Compound  Symmetry  Case  Method  Result  expt.
Au₂KPSe₄  I222  under 3 GPa pressure  HSE06  lattice constant a 6.416 Å; lattice constant b 7.829 Å; lattice constant c 8.133 Å; density 6.340 g/cm³; mean distance to the nearest neighbour 2.413 Å; shortest distance from P to its first shell of neighbours 2.217 Å  -
Al₂NiRh₃  P4/mmm  -  r2SCAN  lattice constant a 2.969 Å; density 8.987 g/cm³; mean distance to the nearest neighbour 2.554 Å; mean distance from Ni to its 14 nearest neighbours 2.724 Å  -
ordered ZrS₀.₅Se₀.₅Te  P3m1  -  r²SCAN+rVV10  lattice constant a 3.862 Å; lattice constant c 12.85 Å; density 5.489 g/cm³; mean distance to the nearest neighbour 2.720 Å; shortest distance from Te to its first shell of neighbours 2.908 Å; longest distance from Te to its first shell of neighbours 2.920 Å  -
In₂SeSn  I-42d  -  r2SCAN  lattice constant a 6.379 Å; lattice constant c 13.03 Å; density 5.354 g/cm³; mean distance to the nearest neighbour 2.778 Å; mean distance from Se to its 4 nearest neighbours 2.774 Å  -
Cu₄KNb₂S₈Tl  Pm  -  PBEsol  lattice constant a 5.458 Å; lattice constant b 7.308 Å; lattice constant c 9.376 Å; density 4.338 g/cm³; mean distance to the nearest neighbour 2.403 Å; β of the conventional cell 105.8 °  -
ordered In₀.₅GaAl₀.₅O₃  R-3  under 2.5 GPa pressure  r2SCAN  lattice constant a 5.145 Å; lattice constant c 13.55 Å; density 6.050 g/cm³; mean distance to the nearest neighbour 1.920 Å; shortest distance from O to its first shell of neighbours 1.891 Å; longest distance from O to its first shell of neighbours 2.175 Å  -
CuSn₄  Ccce  -2% axial strain in the [010] direction  PBEsol  lattice constant a 6.325 Å; lattice constant b 11.58 Å; lattice constant c 6.322 Å; density 7.721 g/cm³; mean distance to the nearest neighbour 2.746 Å; shortest distance from Cu to its first shell of neighbours 2.746 Å  -
BaHfO₈P₂  C2/m  -0.75% axial strain in the [001] direction  r2SCAN  lattice constant a 8.567 Å; lattice constant b 5.322 Å; lattice constant c 7.832 Å; density 4.712 g/cm³; mean distance to the nearest neighbour 1.678 Å; shortest distance from P to its first shell of neighbours 1.509 Å  -
Ba2Sb  I4/mmm  -  r2SCAN  lattice constant a 5.245 Å; lattice constant c 19.02 Å; density 5.032 g/cm³; mean distance to the nearest neighbour 3.577 Å; shortest distance from Ba to its first shell of neighbours 3.538 Å; longest distance from Ba to its first shell of neighbours 3.812 Å  a = 5.22, c = 18.46 Å (La2Sb type, X-ray diffraction), density = 5.23 g/cm³ (La2Sb type, X-ray diffraction)
ZrTiAg  I4mm  -  r2SCAN  lattice constant a 3.124 Å; lattice constant c 11.77 Å; density 7.138 g/cm³; mean distance to the nearest neighbour 2.869 Å; shortest distance from Ti to its first shell of neighbours 2.825 Å; longest distance from Ti to its first shell of neighbours 3.124 Å  -
HfPtNiZn  F-43m  +2% biaxial strain in the (111) plane  r2SCAN  lattice constant a 6.269 Å; density 13.43 g/cm³; mean distance to the nearest neighbour 2.618 Å; shortest distance from Ni to its first shell of neighbours 2.578 Å; longest distance from Ni to its first shell of neighbours 2.760 Å; strain normal to the (111) plane -1.791 %  -
rhombohedral lanthanum aluminate  -  -1.2% axial strain in the [1-100] direction  r2SCAN  lattice constant a 5.325 Å; lattice constant c 13.16 Å; density 6.545 g/cm³; mean distance to the nearest neighbour 2.019 Å; shortest distance from O to its first shell of neighbours 1.891 Å; longest distance from O to its first shell of neighbours 1.905 Å  unstrained LaAlO3 (pseudocubic, R-3c): a = 3.788 Å (single crystal, pseudocubic cell); unstrained LaAlO3 (rhombohedral perovskite, R-3c): density = 6.51 g/cm³